Calculated properties

crystal; case; theory; remark; adiabatic ionisation energy [eV]
gaseous GeH2(NHtBu); name: (tert-butylamido)dihydridogermanium; ωB97M-V//ωB97X-D3(BJ); not checked against measurements; 6.37